First-principles data

| formula | space group | method | remark | magnetic moment [μ_B/atom] |
|---|---|---|---|---|
| BaY2Mg2C3 (barium yttrium magnesium carbide) | P4mm, #99 | r²SCAN | the magnetic order is undecided | 0.03 |
| Sc4CS4 | P-1 | r²SCAN | - | 0.00 |
| SiSCl2 | Pna2_1, #33 | SCAN | - | 0.00 |
| Ag2SiO5 | P1, #1 | r²SCAN | the magnetic order is undecided | 0.03 |
| Mg2NbN3 (magnesium niobium nitride) | C2/m, #12 | r²SCAN | - | 0.00 |
| Sc2IrO6 (scandium iridium oxide) | P-31m, #162 | r2SCANh | the magnetic order is undecided | 0.00 |
| FeAs2O4 | P4_2/mbc, #135 | r2SCAN+U+rVV10 | - | 0.00 |
| VMoC (vanadium molybdenum carbide) | R-3m, #166 | r²SCAN | - | 0.00 |
| ZnTaN2 (zinc tantalum nitride) | Pmmn, #59 | r²SCAN | - | 0.00 |
| thortveitite-type In2Si2O7 | - | r²SCAN | - | 0.00 |
| ilmenite CdSnO3 | R-3, #148 | r²SCAN | - | 0.00 |
| Tl2CaO4 (thallium calcium oxide) | Cmcm, #63 | r²SCAN | - | 0.00 |
| Mn11Pd21 | P4/mmm | r²SCAN | - | 0.66 |
| VO2F | P1, #1 | SCAN | - | 0.00 |
| cubic perovskite SrCuO3 | - | r²SCAN | the magnetic order is undecided | 0.07 |
| Al2S3 (aluminum sulfide) | R-3c, #167 | r²SCAN | - | 0.00 |
| Sc3Zr4S7 (scandium zirconium sulfide) | P-6, #174 | r2SCAN+rVV10 | - | 0.00 |
| NaI (sodium iodide) | P6_3/mmc, #194 | r²SCAN | - | 0.00 |
| W2O3 | R-3c | r²SCAN | - | 0.00 |
| Ge3As2Se3 | P4/mmm, #123 | r2SCAN+rVV10 | - | 0.00 |
| Sr2LaScO5 | P21212 | r²SCAN | - | 0.00 |
| Ti2InN | P63/mmc | HSE | - | 0.09 |
| high-temperature cubic BaSO4 | - | r²SCAN | - | 0.00 |
| Cu2FeAlO4 (copper iron aluminum oxide) | P-3m1, #164 | r2SCAN+U | - | 0.00 |